compound; space group; functional; remark; min. optical phonon freq. at Γ (imag. as negative) [cm-1]
CdPO2F; P21/m; SevenNet-0+D3(BJ) (machine-learned potential); doubtful: it relaxed to a cell whose proportions differ from the given one's by over 8%; -452.1
CoHfF6; R-3; PET-OMat-S (machine-learned potential); -; 36.73